{"compound": "D022 NbAl₃ (100) surface", "system": "t_film = 5.8 Å", "method": "r2SCAN meta-GGA", "vacuum work function [eV]": 4.45}
{"compound": "HfTe₅", "space_group": "Cmcm", "system": "2D slab, 1-layer", "method": "RPBE", "vacuum work function [eV]": 4.21}
{"compound": "CuGaAl", "system": "(110) film, about 8 Å thick, with Zn for the outermost Al", "method": "DFT (PBEsol)", "vacuum work function [eV]": 4.37}
{"compound": "1T-TiSe2", "space_group": "P-3m1", "system": "sheet, 4 layers", "method": "DFT (PBEsol)", "vacuum work function [eV]": 5.45}
{"compound": "CoSn₂ (101) surface", "space_group": "I4/mcm", "system": "t_film = 10.4 Å", "method": "DFT (PBE)", "vacuum work function [eV]": 4.26}
{"compound": "RuIr (112̄0) surface", "space_group": "R3̄m", "system": "t_film = 9.4 Å", "method": "DFT (PBEsol)", "vacuum work function [eV]": 4.86}
{"compound": "LaAg₂ (110) surface", "space_group": "Imma", "system": "t_film = 4.0 Å", "method": "DFT (PBEsol)", "vacuum work function [eV]": 3.09}
{"compound": "TaNb (010) surface", "space_group": "Cmmm", "system": "t_film = 7.0 Å", "method": "DFT (PBEsol)", "vacuum work function [eV]": 4.79}
{"compound": "Ca3Ag3P2As", "space_group": "P-62m", "system": "(10-10) surface, 18.1 Å film", "method": "LAK", "remark": "doubtful", "vacuum work function [eV]": 2.47}
{"compound": "SrCd", "system": "(110)-cut slab, approx. thickness 11 Å, Ca instead of the outermost Sr", "method": "DFT (PBEsol)", "vacuum work function [eV]": 3.04}
{"compound": "rhombohedral AgSbTe₂ (112̄0) surface", "system": "t_film = 6.4 Å", "method": "DFT (PBE)", "vacuum work function [eV]": 4.60}
{"compound": "HfZrNbS₆", "space_group": "Cm", "system": "2D slab, 1-layer", "method": "PBE+D3(BJ)", "vacuum work function [eV]": 5.43}